DFT results

atomic O adsorbed on Ru(0001) precovered with 7.9 O per nm² (1.02 nm² cell) was studied in RPBE//rev-vdW-DF2 (remark: the same calculation in rev-vdW-DF2 missed its lab check on clean surfaces), where its E_f (vs. H2O(g), H2(g)) equals 0.74 eV and its ΔΔE_ads vs. clean surface (positive = weaker binding) equals 0.92 eV.
Within rev-vdW-DF2, SiH3SiH2 adsorbed on Rh(111) precovered with 6.0 Cl per nm² (1.01 nm² cell) (remark: this method missed its lab check on clean surfaces; a bond is so stretched that an adsorbate may be little more than its pieces; an adsorbed state may be short-lived) is found to have an E_f (vs. SiH4(g), H2(g)) of -2.90 eV.